DFT results

SCAN predicts that the (001) surface of NaReO4 (I41/a) (8.7 Å film) has an ionization potential of 8.45 eV. PBEsol predicts that a (010)-oriented Ga2O7Ti2 surface (P21/c, monoclinic) (14.7 Å thick film) has an ionization potential of 7.21 eV. LDA predicts that a (10-10)-oriented CsI3Mg surface (P63/mmc, hexagonal) (7.0 Å thick film) has an ionization potential of 5.52 eV. SG4 gives a (010)-oriented Cs2LiSb surface (Cmcm, orthorhombic) (21.8 Å thick film) an ionization potential of 2.31 eV. r2SCAN+rVV10 gives a (001)-oriented BiInO3 surface (Pnma, orthorhombic) (11.2 Å thick film) an ionization potential of 5.23 eV. rSCAN predicts that a sheet of SSeSnZn (R3m, rhombohedral) (3 layers thick) (remark: doubtful) has an ionization potential of 5.07 eV. HSE06 gives the (110) surface of Pb4SnSeTe4 (I4mm) (6.4 Å film) an ionization potential of 4.50 eV. HISS gives a sheet of TiSnS3Se (Cm) (2 layers) (remark: doubtful) an ionization potential of 7.01 eV. HISS gives Ti_In in a sheet of InSbSe3 (1 in every 4 substituted) (remark: doubtful) an ionization potential of 5.91 eV. r2SCAN gives a sheet of GaSe an ionization potential of 6.04 eV. TASK predicts that a (11-20)-oriented Ca2MgO3 surface (P-3m1, trigonal) (4.9 Å thick film) has an ionization potential of 3.29 eV. HSE06 gives a (010)-oriented AgO8ScTe2 surface (Cmmm, orthorhombic) (7.1 Å thick film) an ionization potential of 6.69 eV. HLE17 gives a (0001)-oriented Br3InSn surface (R-3, rhombohedral) (14.2 Å thick film) an ionization potential of 6.26 eV. LDA predicts that a (100)-oriented Ba2BiHgSb surface (Cmc21, orthorhombic) (9.8 Å thick film) has an ionization potential of 3.90 eV. r2SCAN predicts that a (010)-oriented Mg3S5SeZn3 surface (Cm, monoclinic) (17.7 Å thick film) has an ionization potential of 6.32 eV. r2SCAN+D4 gives a sheet of I6LuSb (C2, monoclinic) (2 layers thick) an ionization potential of 6.37 eV. HSE06 predicts that a (110)-oriented AlAs3In2 surface (Cmc21, orthorhombic) (4.1 Å thick film) has an ionization potential of 5.93 eV. HSE06 gives a (11-20)-oriented BaCdOS surface (P63mc, hexagonal) (8.3 Å thick film) an ionization potential of 5.22 eV. rVV10 gives a sheet of CNiO5 (P1, triclinic) (2 layers thick) (remark: doubtful: the run may have ended in a false, metastable or unconverged electronic or spin state) an ionization potential of 6.30 eV. HSE06 gives a (0001)-oriented CmCl3 surface (P63/m, hexagonal) (6.2 Å thick film) an ionization potential of 7.57 eV. r2SCAN predicts that a (100)-oriented CdRb2SnTe4 surface (I-42m, tetragonal) (4.4 Å thick film) has an ionization potential of 5.46 eV. HISS gives a (100)-oriented Cl2Li surface (P-1, triclinic) (17.5 Å thick film) an ionization potential of 8.67 eV. HSE06 predicts that a (11-20) film of BaAlSnH (about 11 Å thick (on the ordered crystal's own axes), with I for the outermost H) has an ionization potential of 4.47 eV. HISS gives a sheet of MoSSe (R3m, rhombohedral) (2 layers thick) (remark: doubtful) an ionization potential of 5.30 eV.